rev-vdW-DF2 predicts that *COH → *CO + *H on the Si/Ti-terminated Ti5Si3(0001) facet (remark: the program warned about an electronic state) has an O-H separation at the saddle point for the dissociating bond of 1.19 Å, a TS imaginary mode frequency with a frozen slab (absolute value) of 1052 cm⁻¹, a net charge on the adsorbate at the saddle point (Bader partitioning) of -1.15 e and a ZPE correction to the forward barrier of -0.17 eV.
HSE06 ΔSCF predicts that an O atom (bonded to 2 Si at 1.61 to 1.65 Å with an angle of 134°; 3.4 Å from the defect's centre; 1.3 Å into the amorphous SiO2 from the interface) at a Ge dangling bond (backed by two Si and one Ge) (charge -1; 0.7 Å into the Si0.5Ge0.5 from the interface) in a stack of SiO2 on strain-free, (001)-oriented Si0.5Ge0.5 (remark: atoms' shifts narrowly missed their lab check; one small model of the interface; the alloy is an ordered stand-in) has a defect-induced shift in the O 1s binding energy of the same atom of -0.77 eV.
LAK on r2SCAN geometries predicts that an In atom (bonded to 6 O; 3.85 Å from the defect) at an O vacancy with one H 3.6 Å away (charge -1; as H on metal; the missing O was bonded to 3 In and 1 Ga; the metals nearest to the vacant site are Zn at 1.5 Å, Ga at 1.6 Å, In at 2.5 Å, Zn at 2.8 Å and Zn at 3.5 Å) in In-Ga-Zn oxide (amorphous, 3:1:2 metal atomic ratio) (remark: such values missed their lab check, which had only other elements; a learned potential made the glass; it may ionize in a larger cell; metals trap two of the electrons, and in HSE06 such forms are almost never as stable as charge +1) has a ¹¹⁵In C_Q of -247 MHz.
r2SCAN+rVV10 predicts that the reaction PH2C(CH3)3(g) → PHC(CH3)3* + H* (dissociative adsorption; PHC(CH3)3 goes to the In atom and H to the P atom) at two bonded surface atoms (bare In and bare P) on clean (111)A surface of InP with 2×2 reconstruction (surface cell area 1.80 nm²) (remark: not checked against measurements) has an adsorption energy of the reactant before it reacts (negative values mean binding) of -0.84 eV and a reaction energy relative to the separated reactants of -0.71 eV.
ωB97M-V/SMD//B3LYP-D4 predicts that the third transition state in the aqueous cleavage of the Si-N bond of Si(NH2)2(OH)-NHSiH3 (a cluster model of silicon nitride) by HF2⁻ (2 further explicit waters, etchant at 1 mol/L, associative path; at this point: H transfer) has a Si-N WBO (bond to leaving group) of 0.48, an IAO atomic charge at the Si centre of 1.82 e and a partial charge on the leaving nitrogen from intrinsic atomic orbital analysis of -1.04 e.
PBEsol ΔSCF on r2SCAN+rVV10 geometries gives a surface Hf atom (bonded to 6 O, and to F of the adsorbate; 1.6 Å below the adsorbate-free surface's top heavy atom) beside intact adsorbed CF2 on hydroxylated (-111) surface of monoclinic HfO2 with 2.3 terminal and 2.3 bridging OH groups per nm² (adsorption density 0.76 nm⁻²) (remark: its lab check passed, but had no case like this; its calibration, in a metal, may not carry over; at best metastable, as a reacted form is lower; a bond of the surface opens; less sure for a transition metal in a compound) a binding energy E_b of the hafnium 4f7/2 level with respect to the vacuum level of the surface without adsorbates (calibrated to one measured line) of 21.31 eV.
harmonic transition-state theory on RPBE//rev-vdW-DF2 predicts that the reaction Ru(EtCp)2* → Ru(cyclo[C(CH2CH3)CCHCHCH])(EtCp)* + H* on Ru(10-15) precovered with 11.8 H per nm² (1.69 nm² cell) (remark: may be too fast, as any rise to the separated fragments isn't counted) has a log10 γ (reaction probability per gas-phase collision with the surface, no blocking by the layer, 300 °C) of -27.4.
DFT (r2SCAN) predicts that an O vacancy with added H near the interface of orthorhombic Hf0.5Zr0.5O2(100) on amorphous SiO2 (0.3 Å into the orthorhombic Hf0.5Zr0.5O2 from interface 2) (remark: one site in one model; the passivant doesn't stay bonded at the defect; includes a wider rearrangement of the stack; its depth differs with its charge; not checked against measurements) has a binding energy (positive if bound) relative to interstitial H 2.8 Å into the amorphous SiO2 (Fermi level at the CBM of orthorhombic Hf0.5Zr0.5O2) of -1.31 eV.
DFT (r2SCAN) gives a Ga atom (bonded to 4 O; 2.51 Å from the defect) at interstitial H (charge -1; as H on metal; nearest metals Ga at 1.7 Å, Zn at 1.7 Å, Ga at 2.5 Å, In at 3.5 Å and In at 3.6 Å) in In-Ga-Zn oxide (amorphous, 2:3:1 metal atomic ratio) (remark: such values missed their lab check; a learned potential made the glass; usually not the lowest form at this charge; includes a lasting rearrangement of the glass) a nuclear quadrupole coupling constant C_Q of ⁷¹Ga of -22.6 MHz and an asymmetry η_Q of the quadrupole coupling tensor of 0.83.
hybrid DFT (HSE06) gives the Sn_Ga-Be_Ga complex in β-Ga2O3 (C2/m, #12) (global-minimum configuration found for each charge state) (remark: not checked against measurements) a formation energy relative to the unstrained crystal at -1.5% hydrostatic volume strain, defect charge 0 of -27 meV, a formation energy relative to the unstrained crystal at +1.5% hydrostatic volume strain, defect charge 0 of 8 meV, a formation energy at -2% (001) biaxial strain relative to the unstrained crystal, q = 0 of -47 meV, a formation energy at +2% (001) biaxial strain relative to the unstrained crystal, q = 0 of 33 meV, a ΔE^f (q = 0, σ ∥ [100], ε = -1%) of 5 meV and a ΔE^f (q = 0, σ ∥ [100], ε = +1%) of -9 meV.
HSE06 on r2SCAN geometries predicts that an In atom (bonded to 5 O at 2.07 to 2.23 Å) in a-In-Ga-O (cation ratio In:Ga = 1:2) (sample 4, generated by quenching, no defect introduced) (remark: such values missed their lab check, which had only other elements; a learned potential made the glass) has a ¹¹⁵In C_Q of -219 MHz.
ωB97M-V/C-PCM//B3LYP-D4 gives the HF-mediated oxidation of the Si-Si linkage of cluster Si(SiH3)2F-SiH3 (silicon model) by peracetic acid in H2O (3 more explicit waters, c(etchant) = 1 mol/L, etchant preassembled, oxidation in multiple steps) (remark: this method missed its lab check) a reactant-complex free energy at 25 °C, referenced to the free reactants of 24.7 kJ/mol, a Gibbs energy of the addition intermediate at 25 °C measured from the isolated reactants of 57.0 kJ/mol, a Gibbs free energy of TS2 (Si–O bond formation, Si–Si and O–O bond cleavage, 3 H transfers) relative to the separated reactants at 25 °C of 99.7 kJ/mol and a G(product complex) − G(separated reactants) at 25 °C of -498.8 kJ/mol.
DFT (r2SCAN) predicts that a Zn atom (bonded to 4 O; 2.77 Å from the defect) at an O vacancy (charge 0; the missing O was bonded to 2 Ga and 2 Zn; nearest metals Ga at 1.6 Å, Ga at 1.8 Å, Zn at 2.5 Å, Zn at 2.6 Å and Zn at 2.8 Å) in a-Ga-Zn-O (cation ratio Ga:Zn = 2:1) (remark: not checked against measurements; a learned potential made the glass; with the core hole its sign may differ) has an initial-state Zn 1s core-level binding energy shift relative to the Zn average in the defect-free film of 0.11 eV and an initial-state Zn 1s core-level binding energy shift relative to the same atom in the defect-free structure of 0.16 eV.
rev-vdW-DF2//r2SCAN+rVV10 gives the etch step (*Ge)(*Si)(*SiF)GeF + H(g) → (*Ge)(*Si)GeHF + *SiF• (H• breaking the Ge-Si dimer bond, from the Ge side) on F-terminated Si0.5Ge0.5(100)-(2×1) with one F per dimer atom (at a site with one Ge that starts bonded to F at 1.75, Si at 2.40, Si at 2.47 and Ge at 2.44 Å, whose 2.47 Å bond breaks, 1.22 nm² cell) (remark: not checked against measurements; one random arrangement of the alloy) a net energy change from non-interacting reactants to product at the preferred site among those tested of -1.50 eV.
transition-state theory with Eckart tunneling on ωB97M-V//ωB97X-D3(BJ) gives the gas-phase protolysis ScCp2Cl + HI → ScCpClI + CpH (remark: this method missed its lab check on rates) a high-pressure-limit log₁₀(reaction efficiency per collision) at 100 °C of -7.6, a high-pressure-limit log₁₀(reaction efficiency per collision) at 200 °C of -7.0, a high-pressure-limit log₁₀(reaction efficiency per collision) at 300 °C of -6.6 and a high-pressure-limit log₁₀(reaction efficiency per collision) at 400 °C of -6.3.
ωB97M-V with measured sublimation enthalpies gives the reaction 2/3 Al(CH3)3(g) + MoO2I2(g) → Mo(s) + 2/3 AlI3(g) + 2 CO(g) + 3 H2(g) (remark: this method missed its lab check) a reaction enthalpy at 298 K of 0.24 eV.